DFT (r2SCAN) run on rhombohedral ZnPt₂RhSc₄ (R3̄m), (101̄0) slab, d_slab = 6.6 Å finished: work function = 3.40 eV
DFT (r2SCAN) run on tetragonal Al₂CdTe₄ (P4̄2m), zinc dopant on an aluminum site (ZnAl), 1/8 substitution finished: computed largest gap near E_F = 1.921 eV, computed HOMO-LUMO energy gap ΔE_HL = 0.000 eV
hybrid DFT (HSE06) run on rhombohedral Sr₂PAt (R3̄m) finished: volume = 36.0 A^3/atom
DFT (PBEsol) run on cubic IrCo₃Ti₄As₄ (P4̄3m) finished: birefringence Δn (n_e − n_o) = 0.000
DFT (r2SCAN) run on MgZn6Ga2 (Immm), (010) surface, 7.4 Å film finished: near-Fermi-level density of states (DOS, window half-width ≈ 0.2 eV) = 0.360 states/eV per atom
SevenNet-0 (machine-learned potential) run on orthorhombic K₆O₂ClBr (Cmmm), neutral lithium in an interstitial position (Liᵢ), 30-atom simulation cell, with respect to the elemental phases finished: formation energy E_f = -0.21 eV
DFT (PBEsol) run on rhombohedral FeLa₂NaO₆ (R3̄), strontium dopant on a lanthanum site (SrLa), 1/6 substitution finished: computed largest gap near E_F = 0.816 eV, computed HOMO-LUMO energy gap ΔE_HL = 0.000 eV
TM run on monoclinic Au₃InSbBi (P2₁/m), neutral bismuth-site vacancy (VBi), 24-atom simulation cell, with respect to the elemental phases (remark: doubtful: it includes the strain energy of another functional's geometry) finished: formation energy E_f = 0.76 eV